Simulation summary

[MS1] D03 Fe3Ga [Fm-3m], Zr substituting for Fe (next to 8 Fe), 1 in 24: M_tot per cell = 54.73 Bohr magnetons, maximum local spin moment = 2.580 Bohr magnetons
[GGA-PBEsol] Pt₂MnTa [I4/mmm, No. 139], (100) facet, slab thickness = 5.8 Å: density of states within about 0.2 eV of the Fermi energy = 0.869 states/eV per atom, spin polarization around the Fermi energy = -7.58 %, maximum local spin moment = 4.082 Bohr magnetons
[DFT-LDA] SrV3O8 [C2/m], (110) surface, 4.7 Å film: net magnetic moment μ = 0.08 μB per atom
[DFT-LDA] NiMoB₂ [P2₁/m, No. 11], (010) facet, slab thickness = 9.1 Å (remark: doubtful: it includes the strain energy of another functional's geometry): surface energy = 3.75 J/m2